First-principles data

formula & system & functional & remark & work function of the adsorbate-covered surface [eV] \\
\hline
uncovered (0001) face of ruthenium & intact adsorbed HCl, surface coverage 0.99 nm⁻² & r2SCAN on r2SCAN+rVV10 geometries & at best metastable, as a reacted form is lower & 4.59 \\
bare Ir(111) & reacted WCl6 (split into Cl5W (on Ir) and Cl (on Ir)), coverage 0.98 per nm² & r2SCAN on r2SCAN+rVV10 geometries & other products may be lower & 5.60 \\
(110) surface of molybdenum with a 2×1 superstructure of oxygen in threefold hollows at half-monolayer coverage & intact adsorbed HfCp(NMe2)3, surface coverage 0.89 nm⁻² & r2SCAN on r2SCAN+rVV10 geometries & at best metastable, as a reacted form is lower & 3.68 \\
bare RuAl(110) & reacted Br2 (split into 2 × Br (on Ru)), coverage 1.00 per nm² & r2SCAN on r2SCAN+rVV10 geometries & other products may be lower & 4.83 \\
bare NiSi(010), in the setting Pnma, whose b is the shortest axis & intact adsorbed ZnMe2, coverage 0.89 per nm² & r2SCAN on r2SCAN+rVV10 geometries & the thin slab distorts; the surface is metastable, as it has a lower form; at best metastable, as a reacted form is lower & 4.57 \\
clean (100)-oriented TiN surface & adsorbed product of the step SiMe3(NMe2) → SiMe3* + NMe2*, surface coverage 0.86 nm⁻² & r2SCAN on r2SCAN+rVV10 geometries & the product may have lower forms & 2.57 \\
TiSi2(001) (Strukturbericht C54, clean surface) & reacted GeH4 (split into GeH3 (on Si and Ti) and H (on Si and Ti)), surface coverage 0.64 nm⁻² & r2SCAN on r2SCAN+rVV10 geometries & the thin slab distorts; the surface is metastable, as it has a lower form; other products may be lower & 3.86 \\
uncovered (0001) face of cobalt & reacted PhSH (split into C6H5S (on Co) and H (on Co)), surface coverage 1.19 nm⁻² & r2SCAN on r2SCAN+rVV10 geometries & other products may be lower & 3.92 \\
clean (110)-oriented NiAl surface & reacted F2 (split into 2 × F (on Al)), surface coverage 1.08 nm⁻² & r2SCAN on r2SCAN+rVV10 geometries & other products may be lower & 4.92 \\
uncovered (110) face of tungsten & reacted HexSH (split into C6H13S (on W) and H (on W)), surface coverage 0.88 nm⁻² & r2SCAN on r2SCAN+rVV10 geometries & other products may be lower & 3.81 \\
clean CoSi2(111) surface with Si–Co–Si trilayer termination & intact adsorbed MeOH, surface coverage 0.91 nm⁻² & r2SCAN on r2SCAN+rVV10 geometries & - & 4.23 \\
uncovered (111) face of rhodium & intact adsorbed H2S, surface coverage 1.01 nm⁻² & r2SCAN on r2SCAN+rVV10 geometries & at best metastable, as a reacted form is lower & 4.38 \\
uncovered (111) face of copper & intact adsorbed iPrOH, surface coverage 1.14 nm⁻² & r2SCAN on r2SCAN+rVV10 geometries & - & 3.92 \\